When n-type carriers in TeO3 (space group Pnna, #52) is calculated with HSE06 + SOC, the absolute Seebeck coefficient S(T = 600 K) at doping level N = 1e+18 cm⁻³ is -479 μV K⁻¹, the absolute Seebeck coefficient S(T = 600 K) at doping level N = 1e+19 cm⁻³ is -284 μV K⁻¹ and the absolute Seebeck coefficient S(T = 600 K) at doping level N = 1e+20 cm⁻³ is -114 μV K⁻¹.
When n-type carriers in Sr2ZnWO6 (space group Fm-3m, #225) is calculated with r2SCAN + SOC, the absolute Seebeck coefficient S(T = 600 K) at doping level N = 1e+18 cm⁻³ is -805 μV K⁻¹, the absolute Seebeck coefficient S(T = 600 K) at doping level N = 1e+19 cm⁻³ is -607 μV K⁻¹, the absolute Seebeck coefficient S(T = 600 K) at doping level N = 1e+20 cm⁻³ is -409 μV K⁻¹ and the absolute Seebeck coefficient S(T = 600 K) at doping level N = 1e+21 cm⁻³ is -214 μV K⁻¹.
We ran HSE06 + SOC on p-type carriers in YScW2N6 (space group C2/c, #15) and found that its absolute Seebeck coefficient S(T = 600 K) at doping level N = 1e+18 cm⁻³ is 652 μV K⁻¹, its absolute Seebeck coefficient S(T = 600 K) at doping level N = 1e+19 cm⁻³ is 454 μV K⁻¹, its absolute Seebeck coefficient S(T = 600 K) at doping level N = 1e+20 cm⁻³ is 262 μV K⁻¹ and its absolute Seebeck coefficient S(T = 600 K) at doping level N = 1e+21 cm⁻³ is 108 μV K⁻¹.
When electrons in 3R-MoSe2 (space group R3m) is calculated with HSE06 + SOC, the absolute Seebeck coefficient S(T = 600 K) at doping level N = 1e+18 cm⁻³ is -704 μV K⁻¹, the absolute Seebeck coefficient S(T = 600 K) at doping level N = 1e+19 cm⁻³ is -506 μV K⁻¹, the absolute Seebeck coefficient S(T = 600 K) at doping level N = 1e+20 cm⁻³ is -313 μV K⁻¹ and the absolute Seebeck coefficient S(T = 600 K) at doping level N = 1e+21 cm⁻³ is -143 μV K⁻¹.
We ran r2SCAN + SOC on p-type carriers in La2Zr2O7 (space group Cmc21, #36) (remark: The holes are so heavy that they may hop rather than move in bands, which the calculation assumes) and found that its absolute Seebeck coefficient S(T = 600 K) at doping level N = 1e+18 cm⁻³ is 820 μV K⁻¹, its absolute Seebeck coefficient S(T = 600 K) at doping level N = 1e+19 cm⁻³ is 622 μV K⁻¹, its absolute Seebeck coefficient S(T = 600 K) at doping level N = 1e+20 cm⁻³ is 424 μV K⁻¹ and its absolute Seebeck coefficient S(T = 600 K) at doping level N = 1e+21 cm⁻³ is 229 μV K⁻¹.
We ran r2SCAN + SOC on holes in Sc2(CN2)3 (space group R-3c) and found that its absolute Seebeck coefficient S(T = 600 K) at doping level N = 1e+18 cm⁻³ is 836 μV K⁻¹, its absolute Seebeck coefficient S(T = 600 K) at doping level N = 1e+19 cm⁻³ is 638 μV K⁻¹, its absolute Seebeck coefficient S(T = 600 K) at doping level N = 1e+20 cm⁻³ is 439 μV K⁻¹ and its absolute Seebeck coefficient S(T = 600 K) at doping level N = 1e+21 cm⁻³ is 240 μV K⁻¹.
When n-type carriers in TiP-type HfAs is calculated with HSE06 + SOC, the absolute Seebeck coefficient S(T = 600 K) at doping level N = 1e+18 cm⁻³ is -28 μV K⁻¹, the absolute Seebeck coefficient S(T = 600 K) at doping level N = 1e+19 cm⁻³ is -28 μV K⁻¹, the absolute Seebeck coefficient S(T = 600 K) at doping level N = 1e+20 cm⁻³ is -30 μV K⁻¹ and the absolute Seebeck coefficient S(T = 600 K) at doping level N = 1e+21 cm⁻³ is -35 μV K⁻¹.
When p-type carriers in CuAuS4 (space group P2/c, #13) is calculated with HSE06 + SOC, the absolute Seebeck coefficient S(T = 600 K) at doping level N = 1e+18 cm⁻³ is 579 μV K⁻¹, the absolute Seebeck coefficient S(T = 600 K) at doping level N = 1e+19 cm⁻³ is 392 μV K⁻¹, the absolute Seebeck coefficient S(T = 600 K) at doping level N = 1e+20 cm⁻³ is 209 μV K⁻¹ and the absolute Seebeck coefficient S(T = 600 K) at doping level N = 1e+21 cm⁻³ is 81 μV K⁻¹.
When n-type carriers in pyrite-type PtN2 is calculated with r2SCAN + SOC, the absolute Seebeck coefficient S(T = 600 K) at doping level N = 1e+18 cm⁻³ is -797 μV K⁻¹, the absolute Seebeck coefficient S(T = 600 K) at doping level N = 1e+19 cm⁻³ is -599 μV K⁻¹, the absolute Seebeck coefficient S(T = 600 K) at doping level N = 1e+20 cm⁻³ is -405 μV K⁻¹ and the absolute Seebeck coefficient S(T = 600 K) at doping level N = 1e+21 cm⁻³ is -232 μV K⁻¹.
When p-type carriers in LaSbF8 (space group P21/m, #11) is calculated with r2SCAN + SOC (remark: The holes are so heavy that they may hop rather than move in bands, which the calculation assumes), the absolute Seebeck coefficient S(T = 600 K) at doping level N = 1e+18 cm⁻³ is 833 μV K⁻¹, the absolute Seebeck coefficient S(T = 600 K) at doping level N = 1e+19 cm⁻³ is 634 μV K⁻¹, the absolute Seebeck coefficient S(T = 600 K) at doping level N = 1e+20 cm⁻³ is 436 μV K⁻¹ and the absolute Seebeck coefficient S(T = 600 K) at doping level N = 1e+21 cm⁻³ is 235 μV K⁻¹.
When p-type carriers in Ag2CdSnSe4 (space group I-42m, #121) is calculated with HSE06 + SOC, the absolute Seebeck coefficient S(T = 600 K) at doping level N = 1e+18 cm⁻³ is 598 μV K⁻¹, the absolute Seebeck coefficient S(T = 600 K) at doping level N = 1e+19 cm⁻³ is 407 μV K⁻¹, the absolute Seebeck coefficient S(T = 600 K) at doping level N = 1e+20 cm⁻³ is 231 μV K⁻¹ and the absolute Seebeck coefficient S(T = 600 K) at doping level N = 1e+21 cm⁻³ is 106 μV K⁻¹.
When holes in Pb2Te3 (space group C2/c) is calculated with HSE06 + SOC, the absolute Seebeck coefficient S(T = 600 K) at doping level N = 1e+18 cm⁻³ is 170 μV K⁻¹, the absolute Seebeck coefficient S(T = 600 K) at doping level N = 1e+19 cm⁻³ is 393 μV K⁻¹, the absolute Seebeck coefficient S(T = 600 K) at doping level N = 1e+20 cm⁻³ is 221 μV K⁻¹ and the absolute Seebeck coefficient S(T = 600 K) at doping level N = 1e+21 cm⁻³ is 72 μV K⁻¹.
When p-type carriers in AgBO2 (space group Cc, #9) is calculated with r2SCAN + SOC, the absolute Seebeck coefficient S(T = 600 K) at doping level N = 1e+18 cm⁻³ is 659 μV K⁻¹, the absolute Seebeck coefficient S(T = 600 K) at doping level N = 1e+19 cm⁻³ is 461 μV K⁻¹, the absolute Seebeck coefficient S(T = 600 K) at doping level N = 1e+20 cm⁻³ is 265 μV K⁻¹ and the absolute Seebeck coefficient S(T = 600 K) at doping level N = 1e+21 cm⁻³ is 87 μV K⁻¹.
When p-type carriers in Hf2TiNi2Pd2As4 (space group Pm, #6) is calculated with r2SCAN + SOC (remark: The undoped crystal's own electrons and holes change the coefficient by 10 μV/K or more up to 10²⁰ per cm³ at 300 K, up to 10²¹ at 600 K and up to 10²¹ at 900 K, and the second set's often at heavier doping and lower temperature too. Those values, of which some even have their sign reversed, hang on the overlap, and on giving electrons and holes the same relaxation time. r2SCAN can close a real gap. HSE06 gives these bands no gap), the absolute Seebeck coefficient S(T = 600 K) at doping level N = 1e+18 cm⁻³ is 0 μV K⁻¹, the absolute Seebeck coefficient S(T = 600 K) at doping level N = 1e+19 cm⁻³ is 1 μV K⁻¹, the absolute Seebeck coefficient S(T = 600 K) at doping level N = 1e+20 cm⁻³ is 11 μV K⁻¹ and the absolute Seebeck coefficient S(T = 600 K) at doping level N = 1e+21 cm⁻³ is 49 μV K⁻¹.
When p-type carriers in BaSb2B2O7 (space group R32, #155) is calculated with r2SCAN + SOC, the absolute Seebeck coefficient S(T = 600 K) at doping level N = 1e+18 cm⁻³ is 613 μV K⁻¹, the absolute Seebeck coefficient S(T = 600 K) at doping level N = 1e+19 cm⁻³ is 415 μV K⁻¹, the absolute Seebeck coefficient S(T = 600 K) at doping level N = 1e+20 cm⁻³ is 224 μV K⁻¹ and the absolute Seebeck coefficient S(T = 600 K) at doping level N = 1e+21 cm⁻³ is 68 μV K⁻¹.
We ran r2SCAN + SOC on p-type carriers in ordered BaZr0.75Ti0.25O3 (space group I4mm, #107) and found that its absolute Seebeck coefficient S(T = 600 K) at doping level N = 1e+18 cm⁻³ is 808 μV K⁻¹, its absolute Seebeck coefficient S(T = 600 K) at doping level N = 1e+19 cm⁻³ is 610 μV K⁻¹, its absolute Seebeck coefficient S(T = 600 K) at doping level N = 1e+20 cm⁻³ is 412 μV K⁻¹ and its absolute Seebeck coefficient S(T = 600 K) at doping level N = 1e+21 cm⁻³ is 217 μV K⁻¹.
We ran r2SCAN + SOC on n-type carriers in TbAuGe (space group P63mc, #186) (remark: The undoped crystal's own electrons and holes change the coefficient by 10 μV/K or more up to 10²¹ per cm³ at 300 K, up to 10²¹ at 600 K and up to 10²¹ at 900 K, and the second set's often at heavier doping and lower temperature too. Those values hang on the overlap, and on giving electrons and holes the same relaxation time. r2SCAN can close a real gap. In the DFT code and without spin-orbit coupling, HSE06 gives these bands no gap) and found that its absolute Seebeck coefficient S(T = 600 K) at doping level N = 1e+18 cm⁻³ is -24 μV K⁻¹, its absolute Seebeck coefficient S(T = 600 K) at doping level N = 1e+19 cm⁻³ is -25 μV K⁻¹, its absolute Seebeck coefficient S(T = 600 K) at doping level N = 1e+20 cm⁻³ is -37 μV K⁻¹ and its absolute Seebeck coefficient S(T = 600 K) at doping level N = 1e+21 cm⁻³ is -82 μV K⁻¹.
When n-type carriers in Ruddlesden-Popper Sr2ZrO4 (space group I4/mmm, #139) is calculated with r2SCAN + SOC, the absolute Seebeck coefficient S(T = 600 K) at doping level N = 1e+18 cm⁻³ is -587 μV K⁻¹, the absolute Seebeck coefficient S(T = 600 K) at doping level N = 1e+19 cm⁻³ is -388 μV K⁻¹, the absolute Seebeck coefficient S(T = 600 K) at doping level N = 1e+20 cm⁻³ is -192 μV K⁻¹ and the absolute Seebeck coefficient S(T = 600 K) at doping level N = 1e+21 cm⁻³ is -37 μV K⁻¹.
When n-type carriers in Cs3As5O9 (space group P31m, #157) is calculated with r2SCAN + SOC, the absolute Seebeck coefficient S(T = 600 K) at doping level N = 1e+18 cm⁻³ is -539 μV K⁻¹, the absolute Seebeck coefficient S(T = 600 K) at doping level N = 1e+19 cm⁻³ is -342 μV K⁻¹, the absolute Seebeck coefficient S(T = 600 K) at doping level N = 1e+20 cm⁻³ is -160 μV K⁻¹ and the absolute Seebeck coefficient S(T = 600 K) at doping level N = 1e+21 cm⁻³ is -53 μV K⁻¹.
When p-type carriers in Nd(OH)2Cl (space group P21/m, #11) is calculated with HSE06, the absolute Seebeck coefficient S(T = 600 K) at doping level N = 1e+18 cm⁻³ is 740 μV K⁻¹, the absolute Seebeck coefficient S(T = 600 K) at doping level N = 1e+19 cm⁻³ is 542 μV K⁻¹, the absolute Seebeck coefficient S(T = 600 K) at doping level N = 1e+20 cm⁻³ is 348 μV K⁻¹ and the absolute Seebeck coefficient S(T = 600 K) at doping level N = 1e+21 cm⁻³ is 172 μV K⁻¹.
We ran r2SCAN + SOC on p-type carriers in cubic Lu2O3 and found that its absolute Seebeck coefficient S(T = 600 K) at doping level N = 1e+18 cm⁻³ is 736 μV K⁻¹, its absolute Seebeck coefficient S(T = 600 K) at doping level N = 1e+19 cm⁻³ is 538 μV K⁻¹, its absolute Seebeck coefficient S(T = 600 K) at doping level N = 1e+20 cm⁻³ is 341 μV K⁻¹ and its absolute Seebeck coefficient S(T = 600 K) at doping level N = 1e+21 cm⁻³ is 156 μV K⁻¹.
We ran HSE06 + SOC on p-type carriers in beta-BaP2O6 (remark: The holes are so heavy that they may hop rather than move in bands, which the calculation assumes) and found that its absolute Seebeck coefficient S(T = 600 K) at doping level N = 1e+18 cm⁻³ is 792 μV K⁻¹, its absolute Seebeck coefficient S(T = 600 K) at doping level N = 1e+19 cm⁻³ is 594 μV K⁻¹, its absolute Seebeck coefficient S(T = 600 K) at doping level N = 1e+20 cm⁻³ is 395 μV K⁻¹ and its absolute Seebeck coefficient S(T = 600 K) at doping level N = 1e+21 cm⁻³ is 195 μV K⁻¹.
When n-type carriers in AgInSe2 (space group R-3m, #166) is calculated with HSE06 + SOC, the absolute Seebeck coefficient S(T = 600 K) at doping level N = 1e+18 cm⁻³ is 31 μV K⁻¹, the absolute Seebeck coefficient S(T = 600 K) at doping level N = 1e+19 cm⁻³ is 2 μV K⁻¹ and the absolute Seebeck coefficient S(T = 600 K) at doping level N = 1e+20 cm⁻³ is -124 μV K⁻¹.
We ran HSE06 + SOC on p-type carriers in AgPSe3F6 (space group C2/m, #12) and found that its absolute Seebeck coefficient S(T = 600 K) at doping level N = 1e+18 cm⁻³ is 731 μV K⁻¹, its absolute Seebeck coefficient S(T = 600 K) at doping level N = 1e+19 cm⁻³ is 533 μV K⁻¹, its absolute Seebeck coefficient S(T = 600 K) at doping level N = 1e+20 cm⁻³ is 337 μV K⁻¹ and its absolute Seebeck coefficient S(T = 600 K) at doping level N = 1e+21 cm⁻³ is 156 μV K⁻¹.
When n-type carriers in SrBiBS4 (space group C2/m, #12) is calculated with r2SCAN + SOC, the absolute Seebeck coefficient S(T = 600 K) at doping level N = 1e+18 cm⁻³ is -692 μV K⁻¹, the absolute Seebeck coefficient S(T = 600 K) at doping level N = 1e+19 cm⁻³ is -494 μV K⁻¹, the absolute Seebeck coefficient S(T = 600 K) at doping level N = 1e+20 cm⁻³ is -296 μV K⁻¹ and the absolute Seebeck coefficient S(T = 600 K) at doping level N = 1e+21 cm⁻³ is -110 μV K⁻¹.
When n-type carriers in Ag5AuF6 (space group C2/m, #12) is calculated with r2SCAN + SOC (remark: The undoped crystal's own electrons and holes change the coefficient by 10 μV/K or more up to 10¹⁸ per cm³ at 600 K and up to 10¹⁹ at 900 K, and the second set's often at heavier doping and lower temperature too. Those values hang on the gap, and on giving electrons and holes the same relaxation time. r2SCAN usually makes a gap too narrow. HSE06 gives these bands a gap of 1.76 eV), the absolute Seebeck coefficient S(T = 600 K) at doping level N = 1e+18 cm⁻³ is -557 μV K⁻¹, the absolute Seebeck coefficient S(T = 600 K) at doping level N = 1e+19 cm⁻³ is -423 μV K⁻¹, the absolute Seebeck coefficient S(T = 600 K) at doping level N = 1e+20 cm⁻³ is -229 μV K⁻¹ and the absolute Seebeck coefficient S(T = 600 K) at doping level N = 1e+21 cm⁻³ is -68 μV K⁻¹.
We ran r2SCAN + SOC on n-type carriers in Ba2MgBi2 (space group Cmc21, #36) (remark: The undoped crystal's own electrons and holes change the coefficient by 10 μV/K or more up to 10¹⁸ per cm³ at 600 K and up to 10¹⁹ at 900 K, and the second set's often at heavier doping and lower temperature too. Those values hang on the gap, and on giving electrons and holes the same relaxation time. r2SCAN usually makes a gap too narrow. HSE06 gives these bands a gap of 0.47 eV) and found that its absolute Seebeck coefficient S(T = 600 K) at doping level N = 1e+18 cm⁻³ is -441 μV K⁻¹, its absolute Seebeck coefficient S(T = 600 K) at doping level N = 1e+19 cm⁻³ is -298 μV K⁻¹, its absolute Seebeck coefficient S(T = 600 K) at doping level N = 1e+20 cm⁻³ is -128 μV K⁻¹ and its absolute Seebeck coefficient S(T = 600 K) at doping level N = 1e+21 cm⁻³ is -50 μV K⁻¹.
We ran HSE06 + SOC on n-type carriers in ZnSiAsP (space group I212121, #24) and found that its absolute Seebeck coefficient S(T = 600 K) at doping level N = 1e+18 cm⁻³ is -554 μV K⁻¹, its absolute Seebeck coefficient S(T = 600 K) at doping level N = 1e+19 cm⁻³ is -358 μV K⁻¹, its absolute Seebeck coefficient S(T = 600 K) at doping level N = 1e+20 cm⁻³ is -178 μV K⁻¹ and its absolute Seebeck coefficient S(T = 600 K) at doping level N = 1e+21 cm⁻³ is -62 μV K⁻¹.
When p-type carriers in ordered GeTe0.5Se0.5 (space group Pm, #6) is calculated with r2SCAN + SOC (remark: The undoped crystal's own electrons and holes change the coefficient by 10 μV/K or more up to 10¹⁸ per cm³ at 300 K, up to 10¹⁹ at 600 K and up to 10²⁰ at 900 K, and the second set's often at heavier doping and lower temperature too. Those values hang on the gap, and on giving electrons and holes the same relaxation time. r2SCAN usually makes a gap too narrow. HSE06 gives these bands a gap of 0.11 eV), the absolute Seebeck coefficient S(T = 600 K) at doping level N = 1e+18 cm⁻³ is 56 μV K⁻¹, the absolute Seebeck coefficient S(T = 600 K) at doping level N = 1e+19 cm⁻³ is 157 μV K⁻¹, the absolute Seebeck coefficient S(T = 600 K) at doping level N = 1e+20 cm⁻³ is 173 μV K⁻¹ and the absolute Seebeck coefficient S(T = 600 K) at doping level N = 1e+21 cm⁻³ is 69 μV K⁻¹.
When p-type carriers in Mo3Al8 (space group C2/m, #12) is calculated with r2SCAN + SOC (remark: The undoped crystal's own electrons and holes change the coefficient by 10 μV/K or more up to 10²⁰ per cm³ at 300 K, up to 10²¹ at 600 K and up to 10²¹ at 900 K, and the second set's often at heavier doping and lower temperature too. Those values, of which some even have their sign reversed, hang on the overlap, and on giving electrons and holes the same relaxation time. HSE06 gives these bands a gap of 0.18 eV), the absolute Seebeck coefficient S(T = 600 K) at doping level N = 1e+18 cm⁻³ is -44 μV K⁻¹, the absolute Seebeck coefficient S(T = 600 K) at doping level N = 1e+19 cm⁻³ is -41 μV K⁻¹, the absolute Seebeck coefficient S(T = 600 K) at doping level N = 1e+20 cm⁻³ is -6 μV K⁻¹ and the absolute Seebeck coefficient S(T = 600 K) at doping level N = 1e+21 cm⁻³ is 95 μV K⁻¹.
We ran HSE06 on n-type carriers in Bi14O16(SeO4)5 (space group C2, #5) and found that its absolute Seebeck coefficient S(T = 600 K) at doping level N = 1e+18 cm⁻³ is -567 μV K⁻¹, its absolute Seebeck coefficient S(T = 600 K) at doping level N = 1e+19 cm⁻³ is -370 μV K⁻¹, its absolute Seebeck coefficient S(T = 600 K) at doping level N = 1e+20 cm⁻³ is -180 μV K⁻¹ and its absolute Seebeck coefficient S(T = 600 K) at doping level N = 1e+21 cm⁻³ is -31 μV K⁻¹.
We ran r2SCAN + SOC on p-type carriers in NiSi64 (space group P-43m, #215) (remark: The undoped crystal's own electrons and holes change the coefficient by 10 μV/K or more up to 10¹⁸ per cm³ at 600 K and up to 10¹⁹ at 900 K, and the second set's often at heavier doping and lower temperature too. Those values, of which some even have their sign reversed, hang on the gap, and on giving electrons and holes the same relaxation time. HSE06 gives these bands a gap of 0.98 eV) and found that its absolute Seebeck coefficient S(T = 600 K) at doping level N = 1e+18 cm⁻³ is 463 μV K⁻¹, its absolute Seebeck coefficient S(T = 600 K) at doping level N = 1e+19 cm⁻³ is 440 μV K⁻¹, its absolute Seebeck coefficient S(T = 600 K) at doping level N = 1e+20 cm⁻³ is 244 μV K⁻¹ and its absolute Seebeck coefficient S(T = 600 K) at doping level N = 1e+21 cm⁻³ is 48 μV K⁻¹.